| crystal | space group | system | theory | result |
|---|---|---|---|---|
| Ga$_{2}$In$_{4}$As$_{3}$PSb$_{2}$ | P1, #1 | - | PBEsol | arithmetic mean of the Voigt and Reuss shear moduli 28.33 GPa; E$_{VRH}$ 72.59 GPa; highest Γ-point phonon frequency of the simulation cell 330.2 cm^-1; energy relative to the composition-weighted average of In$_{2}$GaAs$_{2}$Sb and In$_{2}$GaP$_{2}$Sb in their Cm forms -1.170 meV atom⁻¹; ν$_{H}$ 0.281; calculated Vickers hardness (empirical relation) 4.277 GPa |
| Cu$_{2}$IrTi | P4/mmm, #123 | - | PET-OMat-S (machine-learned potential) | arithmetic mean of the Voigt and Reuss shear moduli 65.94 GPa; E$_{VRH}$ 176.3 GPa; elastic tensor component C$_{11}$ 256.6 GPa; elastic tensor component C$_{12}$ 175.1 GPa; elastic tensor component C$_{13}$ 134.4 GPa; elastic tensor component C$_{33}$ 233.0 GPa |
| Ti2CoGe | F-43m | - | r2SCAN | arithmetic mean of the Voigt and Reuss shear moduli 64.56 GPa; E$_{VRH}$ 169.9 GPa; elastic tensor component C$_{11}$ 226.7 GPa; elastic tensor component C$_{12}$ 117.8 GPa; elastic tensor component C$_{44}$ 72.38 GPa; largest on-site spin moment 1.587 μ_B |
| VWC$_{2}$ | P-6, #174 | - | PET-OMat-S (machine-learned potential) | arithmetic mean of the Voigt and Reuss shear moduli 142.3 GPa; E$_{VRH}$ 368.4 GPa; elastic tensor component C$_{11}$ 451.4 GPa; elastic tensor component C$_{12}$ 244.3 GPa; elastic tensor component C$_{13}$ 158.8 GPa; elastic tensor component C$_{33}$ 674.4 GPa |
| AgIr$_{3}$Sr$_{2}$ | R-3m, #166 | - | PET-OMat-S (machine-learned potential) | arithmetic mean of the Voigt and Reuss shear moduli 47.77 GPa; E$_{VRH}$ 125.7 GPa; elastic tensor component C$_{11}$ 205.9 GPa; elastic tensor component C$_{12}$ 110.3 GPa; elastic tensor component C$_{13}$ 60.57 GPa; elastic tensor component C$_{33}$ 167.1 GPa |
| ZnCdMg$_{6}$Se$_{8}$ | P4/mmm, #123 | - | MACE-MPA-0 (machine-learned potential) | arithmetic mean of the Voigt and Reuss shear moduli 37.93 GPa; E$_{VRH}$ 94.90 GPa; elastic tensor component C$_{11}$ 114.1 GPa; elastic tensor component C$_{12}$ 37.87 GPa; elastic tensor component C$_{13}$ 38.35 GPa; elastic tensor component C$_{33}$ 114.3 GPa |
| SnGe12Si3 | P3m1 | - | PET-MAD-S 1.6 (machine-learned potential) | arithmetic mean of the Voigt and Reuss shear moduli 38.28 GPa; E$_{VRH}$ 95.94 GPa; elastic tensor component C$_{11}$ 118.8 GPa; elastic tensor component C$_{12}$ 41.81 GPa; elastic tensor component C$_{13}$ 30.90 GPa; elastic tensor component C$_{33}$ 138.4 GPa |
| KRb3Li2Bi2 | Pm | - | MACE-MPA-0 (machine-learned potential) | arithmetic mean of the Voigt and Reuss shear moduli 7.39 GPa; E$_{VRH}$ 18.48 GPa; highest Γ-point phonon frequency of the simulation cell 402.3 cm^-1; energy relative to the composition-weighted average of Rb$_{2}$LiBi and K$_{2}$LiBi in their Cmcm forms 2.796 meV atom⁻¹; ν$_{H}$ 0.250; longitudinal sound speed in the polycrystalline material 2.449 km/s |
| Cu$_{7}$Rh | P4/mmm, #123 | - | GFN1-xTB (tight binding) | arithmetic mean of the Voigt and Reuss shear moduli 24.81 GPa; E$_{VRH}$ 67.81 GPa; elastic tensor component C$_{11}$ 104.0 GPa; elastic tensor component C$_{12}$ 76.08 GPa; elastic tensor component C$_{13}$ 74.52 GPa; elastic tensor component C$_{33}$ 104.6 GPa |
| Ca$_{2}$PBr | R-3m, #166 | on the lattice of Ca2PI | LDA | arithmetic mean of the Voigt and Reuss shear moduli 17.80 GPa; E$_{VRH}$ 44.15 GPa; elastic tensor component C$_{11}$ 66.96 GPa; elastic tensor component C$_{12}$ 17.65 GPa; elastic tensor component C$_{13}$ 10.44 GPa |
| SrKP | F-43m, #216 | - | LDA | arithmetic mean of the Voigt and Reuss shear moduli 15.52 GPa; E$_{VRH}$ 40.15 GPa; elastic tensor component C$_{11}$ 60.65 GPa; elastic tensor component C$_{12}$ 18.25 GPa; elastic tensor component C$_{44}$ 12.58 GPa |
| Cu$_{2}$Ca$_{2}$SiGe | P-6m2, #187 | - | PET-OMAD-S (machine-learned potential) | arithmetic mean of the Voigt and Reuss shear moduli 27.55 GPa; E$_{VRH}$ 71.88 GPa; elastic tensor component C$_{11}$ 123.3 GPa; elastic tensor component C$_{12}$ 71.15 GPa; elastic tensor component C$_{13}$ 39.81 GPa; elastic tensor component C$_{33}$ 60.23 GPa |